First-principles data

[r2SCAN+rVV10] amorphous Al2O3 film surface with an areal OH density of 7.2/nm², inhibitor layer of pyrrole (bound by pyrrole + OH* → C4H4N* + H2O), inhibitor coverage 0.9 nm⁻² (molecules), 1.11 nm² cell (remark: one patch of a glass that a learned potential made; sensitive to the site; the slab has a lower form; this layer may not form): average length of the N–Al bonds anchoring the molecules to the surface = 1.86 Å, Bader charge of the largest adsorbed moiety of a molecule, averaged over the molecules = -0.86 e, change in the cell's dipole moment from the uninhibited surface (positive if its positive end points outward) = -0.21 e Å